CaScPt2 (P4/mmm) was studied in r²SCAN, where its plasma energy equals 6.3 eV, its root mean square Fermi speed equals 0.81 ×10⁶ m/s, its states of both spins at Fermi level equals 0.44 per eV per atom, its electron phonon coupling lambda equals 0.23, its transport electron phonon coupling equals 0.26 and its phonon energy below which half of the transport coupling lies equals 8.0 meV.
La3 Ni4 Si4 (Immm) was studied in r²SCAN, where its plasma energy equals 3.3 eV, its root mean square Fermi speed equals 0.32 ×10⁶ m/s, its coupling weighted logarithmic mean phonon energy equals 14 meV, its coupling weighted root mean square phonon energy equals 19 meV, its lambda times mean square phonon energy equals 220 meV² and its phonon energy below which half of lambda lies equals 13 meV.
Al9 Co3 Si1 (P63/mmc) was studied in r²SCAN, where its plasma energy equals 3.6 eV, its root mean square Fermi speed equals 0.53 ×10⁶ m/s, its coupling weighted logarithmic mean phonon energy equals 28 meV, its coupling weighted root mean square phonon energy equals 32 meV, its lambda times mean square phonon energy equals 220 meV² and its phonon energy below which half of lambda lies equals 30 meV.
Rh2 Sm3 (R-3) was studied in r²SCAN, where its plasma energy (a) equals 1.9 eV and its plasma energy (c) equals 2.0 eV.
Within PBEsol + SOC, CsCl-type IrAl is found to have a plasma energy of 4.0 eV, a root mean square Fermi speed of 0.65 ×10⁶ m/s, a states of both spins at Fermi level of 0.20 per eV per atom, an electron phonon coupling lambda of 0.10, a transport electron phonon coupling of 0.07 and a phonon energy below which half of the transport coupling lies of 15 meV.
Ca1 La1 Pt2 (Amm2) was studied in PBEsol + SOC, where its plasma energy equals 4.0 eV, its root mean square Fermi speed equals 0.52 ×10⁶ m/s, its coupling weighted logarithmic mean phonon energy equals 9.5 meV, its coupling weighted root mean square phonon energy equals 12 meV, its lambda times mean square phonon energy equals 37 meV² and its phonon energy below which half of lambda lies equals 9.8 meV.
Within r²SCAN, In2 La3 Mg1 (P-3m1) is found to have a plasma energy (a) of 2.1 eV and a plasma energy (c) of 2.1 eV.
Within r²SCAN, Ag1 Li2 Sn2 (I41/amd) is found to have a plasma energy of 4.5 eV, a root mean square Fermi speed of 0.84 ×10⁶ m/s, a coupling weighted logarithmic mean phonon energy of 13 meV, a coupling weighted root mean square phonon energy of 19 meV, a lambda times mean square phonon energy of 110 meV² and a phonon energy below which half of lambda lies of 16 meV.
Within r²SCAN, YAgSn (P63mc) is found to have a plasma energy (a) of 2.0 eV and a plasma energy (c) of 1.2 eV.
EuTl3 (P63/mmc) was studied in PBEsol, where its plasma energy (carriers by spin, each) equals 2.9 eV, its states at Fermi level (carriers by spin, each) equals 0.36 per eV per atom, its electron phonon coupling lambda (carriers by spin, each) equals 0.51 and its transport electron phonon coupling (carriers by spin, each) equals 0.52.
Within r²SCAN, Cr (Pm-3n) is found to have a plasma energy of 3.8 eV, a root mean square Fermi speed of 0.38 ×10⁶ m/s, a coupling weighted logarithmic mean phonon energy of 29 meV, a coupling weighted root mean square phonon energy of 31 meV, a lambda times mean square phonon energy of 270 meV² and a phonon energy below which half of lambda lies of 31 meV.
Heusler Cu2HfAl (Fm-3m) was studied in PBEsol + SOC, where its plasma energy equals 5.7 eV, its root mean square Fermi speed equals 0.76 ×10⁶ m/s, its states of both spins at Fermi level equals 0.31 per eV per atom, its electron phonon coupling lambda equals 0.33, its transport electron phonon coupling equals 0.38 and its phonon energy below which half of the transport coupling lies equals 9.7 meV.
Within PBEsol + SOC, Au2 Ga2 Sr1 (P4/nmm) is found to have a plasma energy (a) of 5.4 eV and a plasma energy (c) of 3.1 eV.
C2 Ga1 Nb4 Sn1 (P-6m2) was studied in PBEsol + SOC, where its plasma energy equals 4.7 eV, its root mean square Fermi speed equals 0.52 ×10⁶ m/s, its coupling weighted logarithmic mean phonon energy equals 24 meV, its coupling weighted root mean square phonon energy equals 35 meV, its lambda times mean square phonon energy equals 590 meV² and its phonon energy below which half of lambda lies equals 23 meV.
SrAg2Ge2 (I4/mmm) was studied in r²SCAN, where its plasma energy (a) equals 4.8 eV and its plasma energy (c) equals 6.2 eV.
Within r²SCAN, Pt1 Rh1 Sb2 (P-3m1) is found to have a plasma energy (a) of 6.5 eV and a plasma energy (c) of 5.9 eV.
Ga1 N1 Sc2 (R-3m) was studied in r²SCAN, where its plasma energy equals 4.6 eV, its root mean square Fermi speed equals 0.50 ×10⁶ m/s, its coupling weighted logarithmic mean phonon energy equals 15 meV, its coupling weighted root mean square phonon energy equals 27 meV, its lambda times mean square phonon energy equals 380 meV² and its phonon energy below which half of lambda lies equals 11 meV.
Cu2 Sc1 Si2 (I4/mmm) was studied in r²SCAN, where its plasma energy equals 4.5 eV, its root mean square Fermi speed equals 0.75 ×10⁶ m/s, its states of both spins at Fermi level equals 0.20 per eV per atom, its electron phonon coupling lambda equals 0.17, its transport electron phonon coupling equals 0.19 and its phonon energy below which half of the transport coupling lies equals 22 meV.
Pd1 Sn1 Tm1 (P-62m) was studied in r²SCAN, where its plasma energy equals 3.3 eV, its root mean square Fermi speed equals 0.47 ×10⁶ m/s, its states of both spins at Fermi level equals 0.40 per eV per atom, its electron phonon coupling lambda equals 0.35, its transport electron phonon coupling equals 0.38 and its phonon energy below which half of the transport coupling lies equals 9.9 meV.
Within r²SCAN, In2 Ir2 Sr1 (I4/mmm) is found to have a plasma energy of 4.4 eV, a root mean square Fermi speed of 0.66 ×10⁶ m/s, a states of both spins at Fermi level of 0.38 per eV per atom, an electron phonon coupling lambda of 0.30, a transport electron phonon coupling of 0.29 and a phonon energy below which half of the transport coupling lies of 8.7 meV.
Within r²SCAN, NbGa2Al (I-4m2) is found to have a plasma energy (a) of 2.1 eV and a plasma energy (c) of 1.9 eV.
C54 TiGe2 (Fddd) was studied in r²SCAN, where its plasma energy equals 5.0 eV, its root mean square Fermi speed equals 0.69 ×10⁶ m/s, its coupling weighted logarithmic mean phonon energy equals 20 meV, its coupling weighted root mean square phonon energy equals 24 meV, its lambda times mean square phonon energy equals 170 meV² and its phonon energy below which half of lambda lies equals 21 meV.
Within PBEsol + SOC, Ta3 W1 (Immm) is found to have a plasma energy (a) of 7.8 eV, a plasma energy (b) of 6.8 eV and a plasma energy (c) of 5.7 eV.
Within r²SCAN, Sc1 Zr2 (Cmcm) is found to have a plasma energy (a) of 3.1 eV, a plasma energy (b) of 3.1 eV and a plasma energy (c) of 3.0 eV.